First-principles data

1. NiAs-type nickel(II) telluride (P6<sub>3</sub>/mmc, #194), +1% (0001) biaxial strain, out-of-plane dimension fixed: PBEsol density of states within about 0.2 eV of the Fermi level 0.618 states/eV per atom, mean Fermi velocity 4.853 10⁵ m/s, energy relative to the unstrained cell 3.106 meV/atom, mean in-plane stress, positive in tension 2.654 GPa
2. AuCu3-type ScIn<sub>3</sub>: PW91 (remark: doubtful) density of states within about 0.2 eV of the Fermi level 0.520 states/eV per atom, mean Fermi velocity 5.789 10⁵ m/s
3. MnFe (P4/mmm, #123): PBE (remark: doubtful) density of states within about 0.2 eV of the Fermi level 1.505 states/eV per atom, mean Fermi velocity 3.282 10⁵ m/s
4. ZrSnS<sub>4</sub> (Cmmm, #65): r²SCAN density of states within about 0.2 eV of the Fermi level 0.049 states/eV per atom
5. europium calcium titanium oxide (EuCaTi2O6) (P4/mmm), same cell size and shape as EuSrTi2O6: PBEsol (remark: doubtful) density of states within about 0.2 eV of the Fermi level 0.608 states/eV per atom, spin polarisation near the Fermi level 71.03 %
6. LaPdAl3 (I4mm): PBE density of states within about 0.2 eV of the Fermi level 0.500 states/eV per atom, shear modulus (Hill average) 41.72 GPa, Young's modulus (Hill average) 107.6 GPa, elastic constant C11 136.2 GPa, elastic constant C12 45.44 GPa, elastic constant C13 67.59 GPa
7. Bi<sub>2</sub>Te (P4/nmm, #129), at a pressure of 1.5 GPa: PBE+D3(BJ) density of states within about 0.2 eV of the Fermi level 0.576 states/eV per atom
8. A15 Ta<sub>3</sub>Ge: r²SCAN+rVV10 density of states within about 0.2 eV of the Fermi level 1.009 states/eV per atom
9. MnBi<sub>2</sub>P<sub>2</sub>I<sub>2</sub> (R-3m, #166), (0001) biaxial strain, ε = -1.5%: LDA (VWN) (remark: doubtful) density of states within about 0.2 eV of the Fermi level 0.228 states/eV per atom, spin polarisation near the Fermi level -11.06 %
10. Si<sub>5</sub>C<sub>4</sub>Sn (R3m, #160), at a pressure of 10 GPa: PBEsol density of states within about 0.2 eV of the Fermi level 0.264 states/eV per atom
11. Sn<sub>2</sub>TiTaO<sub>6</sub> (Pmm2, #25), (001) biaxial strain, ε = +2%: rSCAN density of states within about 0.2 eV of the Fermi level 0.354 states/eV per atom
12. Zr2Si3C3Sn2 (P3m1), at 4 GPa: PBEsol density of states within about 0.2 eV of the Fermi level 0.512 states/eV per atom
13. nickel diphosphide (NiP<sub>2</sub>) (Pnnm, #58): revPBE density of states within about 0.2 eV of the Fermi level 0.274 states/eV per atom
14. Ti<sub>6</sub>GaBSb (P-6, #174): r²SCAN density of states within about 0.2 eV of the Fermi level 0.610 states/eV per atom
15. Ge<sub>3</sub>C (P3m1, #156): PBEsol density of states within about 0.2 eV of the Fermi level 0.143 states/eV per atom
16. NbMoCo<sub>6</sub> (P-6m2, #187): PBE density of states within about 0.2 eV of the Fermi level 0.777 states/eV per atom, largest spin moment on one atom 0.477 μB
17. SiC (Cm): PBEsol density of states within about 0.2 eV of the Fermi level 0.174 states/eV per atom
18. LaLi (Pm-3m, #221): PBE density of states within about 0.2 eV of the Fermi level 1.583 states/eV per atom, mean Fermi velocity 3.590 10⁵ m/s
19. C15 TaV<sub>2</sub>: PBE density of states within about 0.2 eV of the Fermi level 1.349 states/eV per atom
20. GaGe (P6<sub>3</sub>/mmc, #194): AM05 density of states within about 0.2 eV of the Fermi level 0.434 states/eV per atom, mean Fermi velocity 11.70 10⁵ m/s
21. manganese nickel nitride (Mn<sub>3</sub>NiN) (Pm-3m, #221), uniaxial strain ∥ [001]: +1.5%: r²SCAN density of states within about 0.2 eV of the Fermi level 0.602 states/eV per atom, spin polarisation near the Fermi level 20.02 %, largest spin moment on one atom 3.232 μB
22. awaruite (Ni<sub>3</sub>Fe): SCAN density of states within about 0.2 eV of the Fermi level 0.575 states/eV per atom, mean Fermi velocity 3.980 10⁵ m/s, spin polarisation near the Fermi level -54.94 %, largest spin moment on one atom 3.163 μB; vs experiment: ordered moment 2.99 μB (Cu3Au type, for Fe, ordered state)
23. TaWSe<sub>4</sub> (P-6m2, #187), (0001) biaxial strain, ε = +3%: LDA density of states within about 0.2 eV of the Fermi level 0.450 states/eV per atom
24. GaAlSe<sub>3</sub> (Imma, #74): optB88-vdW density of states within about 0.2 eV of the Fermi level 0.243 states/eV per atom